Calculated properties

r2SCAN+rVV10 run on one Sn atom on unsupported monolayer 1H-MoS2 with a 21.8° tilt boundary of pentagon-heptagon pairs, Mo-Mo bonded (remark: not checked against measurements) finished: trans-sheet penetration energy barrier measured from the as-landed position = 2.87 eV
ωB97X-D3(BJ) run on gaseous Ag(MeCp)⁺, doublet, rearranged, cation of: (methylcyclopentadienyl)silver finished: Hirshfeld charge on Ag = 0.61 e, integrated spin density on the Ag atom (Hirshfeld partitioning) = 0.02
r2SCAN+rVV10 run on antipolar o-HfO2 (Pbca) containing 12.5 cation% Ce in successively filled adjacent cation layers perpendicular to [010] of the polar phase, Hf28Ce4O64 supercell, cell shape and volume relaxed to zero stress finished: Ce effective coordination number = 6.8, average bond length of Ce = 2.269 Å, Hf effective coordination number = 6.8, average bond length of Hf = 2.139 Å, O effective coordination number = 3.4, average bond length of O = 2.149 Å
transition-state theory with Eckart tunneling on ωB97M-V//ωB97X-D3(BJ) run on gas-phase reaction between IrCl3 and atomic H yielding IrCl2 and HCl by abstraction (remark: not checked against measurements; in ωB97M-V at 300 °C it's limited by collisions, so only an upper bound; overstated, as the saddle lies below the reactants; strong spin-orbit coupling is left out) finished: decadic logarithm of the fraction of reactive collisions in the infinite-pressure limit at 100 °C = 0.0, decadic logarithm of the fraction of reactive collisions in the infinite-pressure limit at 200 °C = 0.0, decadic logarithm of the fraction of reactive collisions in the infinite-pressure limit at 300 °C = 0.0, decadic logarithm of the fraction of reactive collisions in the infinite-pressure limit at 400 °C = 0.0
r2SCAN+rVV10 run on SiH2I2 adsorbed on α-cristobalite SiO2(101) with 4.9 single silanols per nm², coverage 0.61 per nm², intact finished: Bader net charge on the adsorbed molecule or its fragments = 0.07 e, vacuum level shift ΔE_vac due to adsorption = -0.17 eV
rev-vdW-DF2 run on cyclo[CCHCHCHCHCH](ads) on Mo(111) (remark: this method missed its lab check) finished: formation energy with CH4(g) and H2(g) as reference states = 5.03 eV
r²SCAN run on O-site vacancy in amorphous quaternary In–Ga–Zn–O, In:Ga:Zn = 3:1:1, 168-atom cell, configuration 4 (remark: a learned potential made the glass; not checked against measurements; the highest saddle's energy is only estimated) finished: activation energy for long-range migration out of the deepest trap site, charge +2 = 1.33 eV
PBEsol (partly with r2SCAN force constants) + T-matrix and Boltzmann transport run on B3 AlAs, O in an interstitial position (O_i), N_defect = 1e20 cm^-3, charge state -2, free-carrier scattering omitted (remark: the same calculation in r2SCAN missed its lab check on dopants that give free carriers; the defect's scattering is probably a little low) finished: relative decrease in lattice thermal conductivity κ_L at 300 K = 59 %, Δ(1/κ) at 300 K = 20 m K/kW
r2SCAN-D4//ωB97X-D3(BJ) run on gas-phase ion-pair formation e⁻ + InCl3(py) → InCl3⁻ + pyridine⁺ + e⁻, py: pyridine (remark: not checked against measurements) finished: thermochemical threshold at 0 K = 7.70 eV
r2SCAN+rVV10 with spin–orbit coupling run on substitutional Bi on the N site (Bi_N) in freestanding monolayer h-BN (remark: such values missed their lab check) finished: charge-state transition level (+1/0) referenced to the VBM = 0.10 eV, (+1/0) charge transition level relative to the vacuum level = -5.94 eV, charge-state transition level (0/-1) referenced to the VBM = 4.78 eV, (0/-1) charge transition level relative to the vacuum level = -1.26 eV
LDA run on rutile cell of 8 TiO2 formula units with 2 Ti replaced with Al and 1 O atom removed, most energetically favorable configuration examined, (110) film with +2% biaxial misfit strain, symmetry Cm (remark: not checked against measurements) finished: computed energy gap = 2.19 eV
ωB97M-V//ωB97X-D3(BJ) run on gas-phase dissociative ionization e⁻ + OsMe3 → OsMe2⁺ + CH3 + 2 e⁻ (remark: not checked against measurements) finished: thermochemical threshold at 0 K = 10.09 eV
r2SCAN-D4//ωB97X-D3(BJ) run on product complex of the gas-phase reaction Si(CH3)2(N(CH3)2)2 + Si(OCH3)(OSiH3)3 → Si(CH3)2(OCH3)(N(CH3)2) + Si(OSiH3)3(N(CH3)2), singlet; second reactant: a molecular model of a methoxy group; surface modeled: silica (remark: not checked against measurements) finished: H − H(separated reactants) at 298 K = -31.5 kJ mol⁻¹
RPBE//rev-vdW-DF2 run on reaction Al(CH3)2Cl* → Al(CH3)2* + Cl* on Al-terminated γ-TiAl(110) precovered with 8.8 Cl per nm², slab cell with a surface area of 1.37 nm² (remark: the barrier may be far too high, as the path may not begin at the reactant's lowest pose; the surface itself rearranges; counts from the reactant's rearranged layer; the search may have missed a lower arrangement of the layer; may include a further rebuilding of the surface; the layer is metastable; getting through the layer probably has a higher barrier; it binds differently on the clean surface) finished: difference in gas-referenced transition-state energy between the covered and clean surfaces (covered − clean) = 3.07 eV
r²SCAN run on a-InGaZnO4 (low density, 4.75 g/cc), O atom (bonded to 3 In; 3.41 Å from the defect) at an O vacancy (charge +2; the missing O was bonded to 1 In, 1 Ga and 1 Zn; nearest metals Ga at 2.1 Å, In at 2.5 Å, Zn at 2.5 Å, In at 3.3 Å and Ga at 3.4 Å) (remark: such values missed their lab check; a learned potential made the glass) finished: C_Q(¹⁷O) = -4.41 MHz, asymmetry η_Q of the quadrupole coupling tensor = 0.86
HSE06 on r2SCAN+rVV10 geometries run on freestanding Hf0.5Zr0.5O2 membrane with (001) faces and 6 cation layers, derived from the tetragonal P42/nmc polymorph, indexed on a 3.6 × 3.6 × 5.2 Å cell, Hf and Zr in alternate planes, at +3% biaxial strain, bare, held to its symmetry (remark: not checked against measurements) finished: excess energy of the equally strained parent bulk over the zero-strain bulk monoclinic polymorph (P21/c) = 239.6 meV per cation
one-shot HSE06 on r2SCAN+rVV10 orbitals and geometries run on M-phase (P21/c) HfO2 (011) film with 8 layers of metal ions and vacuum on both sides, clean surface, 2×1 supercell (remark: not checked against measurements; the k-mesh can miss a band edge) finished: E_vac − E_VBM averaged over both surfaces = 7.10 eV, mean electron affinity of the two faces = 1.60 eV, computed energy gap (counting any surface states) = 5.50 eV
ωB97M-V//PBE0-D3(BJ) run on gas-phase reaction SbH2(SiMe3) → SbH2 + SiMe3 finished: bond strength as the dissociation enthalpy at T = 298 K = 257.7 kJ mol⁻¹, reaction free energy at 298 K and 1 bar = 211 kJ mol⁻¹, reaction free energy at 500 K and 1 bar = 179 kJ mol⁻¹, reaction free energy at 700 K and 1 bar = 148 kJ mol⁻¹
r2SCAN+rVV10//rev-vdW-DF2 run on CH2NCH2* → CH2NCH* + H* on Ir(111) (remark: not checked against measurements) finished: ΔE_rxn (species adsorbed separately) = -0.25 eV
PBEsol run on 2-atom Rh cluster on bare C54-TiSi2(001), lowest energy found, reactions with the surface allowed (remark: the same calculation in r2SCAN+rVV10 missed its lab check; may include a change of the surface itself; it reacts with the surface, and a lower structure may well be missing; the thin slab distorts; the surface is metastable, as it has a lower form) finished: island binding energy per atom with respect to well-separated adatoms (> 0 if bound) = -0.55 eV
B2GP-PLYP-D3(BJ)//ωB97X-D3(BJ) run on gas-phase dissociative ionization e⁻ + HtBu-amd → CH3C(NH)NC(CH3)3⁺ (rearranged) + tBu + 2 e⁻, parent molecule: N,N'-di-tert-butylacetamidine (remark: this method's mean absolute error is over its lab check's limit) finished: thermochemical threshold at 0 K = 8.46 eV
ωB97X-D3(BJ) run on product adduct in the gas-phase ligand-exchange reaction of NbCl5 with Al(C2H5)3 to give Nb(C2H5)Cl4 and Al(C2H5)2Cl, calculated as a singlet finished: distance between the Al and Cl atoms that become bonded in the reaction = 2.27 Å, MBO(Al–Cl) for the bond formed during the reaction = 0.63
PBE0-D3(BJ)//ωB97X-D3(BJ) run on Cl-atom loss on electron ionization of gaseous TiCl3(NH3) (products: TiCl2(NH3)⁺ + Cl + 2 e⁻) (remark: not checked against measurements) finished: thermochemical threshold at 0 K = 11.24 eV
ωB97M-V/SMD//B3LYP-D4 run on third intermediate in the aqueous cleavage of the Si-Ge bond of SiH(GeH3)(OH)-GeH3 (a cluster model of SiGe) by HF2⁻, 3 further explicit waters, etchant at 1 mol/L, associative path; at this point: with the bond broken and a new group on the center finished: partial charge on the central Si from IAO population analysis = 1.36 e, IAO-derived partial atomic charge on the Ge being displaced = -0.39 e
rev-vdW-DF2 run on the sublimation 1/2 Ga2(C6H14N3)2(Et)4(s) → GaC10H24N3(g), molecular crystal, space group P-1, 1 formula unit per primitive cell (remark: this method missed its lab check on differences between like compounds; this functional's sublimation energies depend on the pseudopotentials) finished: electronic sublimation energy (no vibrational corrections) = 181.8 kJ mol⁻¹, estimated sublimation enthalpy ΔH_sub at 298 K (static ΔE_sub − 2RT) = 176.8 kJ mol⁻¹
scalar-relativistic ωB97M-V run on two-atom system of uncharged He and V in free space, unrestricted formalism, lowest electronic state obtained (remark: unlike r2SCAN's) finished: net number of unpaired electrons at 1.5 Å = 3, net number of unpaired electrons at 2.4 Å = 3
r²SCAN run on Co at the symmetric (10-12)[1-210] tilt GB in Ru (hcp), substituted for Ru, areal solute concentration 1.46 atoms/nm² (remark: the functionals differ on the solute's moment) finished: cobalt solute magnetic moment = 1.55 Bohr magnetons
LC-ωPBE-D3(BJ)/SMD//B3LYP-D4 run on H3O⁺-assisted cleavage of the Si–N bond of Si(NHSiH3)F2-NHSiH3 (a Si3N4 model cluster) by HF in water, 1 M pre-complexed etchant, +3 explicit H2O, associative route (remark: this method missed its lab check; in ωB97M-V/SMD it lies below a neighboring minimum, so is no barrier from that side) finished: G(TS2) − G(separated reactants) for H transfer at 25 °C = 31.3 kJ mol⁻¹, Gibbs energy change from the isolated reactants to the fourth transition state (silicon–oxygen bond formation) at 25 °C = -8.1 kJ mol⁻¹
optB88-vdW//rev-vdW-DF2 run on SiHF3* dissociation to SiF3* + H* over the Ru/Si-terminated CsCl-type RuSi(110) slab (remark: the same calculation in rev-vdW-DF2 missed its lab check; the path may rise further; it probably has a faster way to split; only an estimate, as no saddle converged) finished: transition-state level on the energy profile, with the gas-phase reactant as zero = -0.22 eV
B3LYP-D4/C-PCM with no outer waters run on [Sn(C5H7O2)(H2O)2]⁺(aq), distorted seesaw, singlet, ligand bound by 2 carbonyl O; ligand, in any protonation state: acetylacetonate finished: shortest bond length from Sn to the ligand's carbonyl O = 2.163 Å, longest bond length from Sn to the ligand's carbonyl O = 2.168 Å, d(Sn–OH2) = 2.532 Å
r2SCAN+rVV10 run on polar orthorhombic (Pca21) Hf0.5Zr0.5O2 with Lu on 6.25% of the cation sites and compensating vacancies on 1.56% of the O sites, (111) film at 0% biaxial strain, one quasi-random Hf15Zr15Lu2O63 cell, single domain, axis 1 the long one and 3 along the polarization as counted from fluorite (remark: not checked against measurements) finished: 33 component of the piezoelectric stress tensor e = -1.27 C m⁻², 31 component of the piezoelectric stress tensor e = -1.23 C m⁻², 32 component of the piezoelectric stress tensor e = -1.48 C m⁻², 15 component of the piezoelectric stress tensor e = -0.17 C m⁻², 24 component of the piezoelectric stress tensor e = 0.67 C m⁻²
r2SCAN+rVV10 run on hydroxylated (-111) face of monoclinic-phase ZrO2 bearing 4.5 bridging OH groups per square nanometer, surface O atom (bonded to 3 Zr, and to Hf of the adsorbate; 0.7 Å below the adsorbate-free surface's top heavy atom) beside intact adsorbed HfCl4, at a coverage of 0.75/nm² (remark: a bond of the surface opens) finished: d_min(O–Zr) = 2.24 Å, O-Zr bond length (max) = 2.53 Å, oxygen–hafnium bond distance to the adsorbate = 2.09 Å